First-principles data

formula; method; remark; result
single W adatom on W(110) with 25% of the surface-layer atoms replaced by Au; r2SCAN+rVV10; "not checked against measurements; the added element's arrangement is assumed"; adatom migration barrier for hopping in the most favourable direction 1.743 eV
atomic V on single-layer graphene (isolated adatom); rev-vdW-DF2; "the same calculation in r2SCAN+rVV10 missed its lab check on barriers; a closer site of lower spin may have been missed"; adatom migration barrier for hopping in the most favourable direction 0.227 eV
single C adatom on uncoated InAs(110); rev-vdW-DF2; "the same calculation in r2SCAN+rVV10 missed its lab check on barriers; the adatom is metastable, as it's lower once it enters or rearranges the surface; it may sink or react before it hops; assumes that the spin changes freely along the path"; "adatom migration barrier for hopping in the most favourable direction 0.966 eV; hopping barrier in the direction with the second-lowest diffusion barrier 1.819 eV"
single Al adatom on Al(111) under 1.5% biaxial compressive strain; DFT-PBEsol; not checked against measurements; adatom migration barrier for hopping in the most favourable direction 0.026 eV